1. CuSbS in C2/m, at 3 GPa: DFT (PBEsol) V/N 19 Å³/atom
2. NaLaSnO4 in P4/nmm: MACE-MPA-0 (machine-learned potential) V/N 15 Å³/atom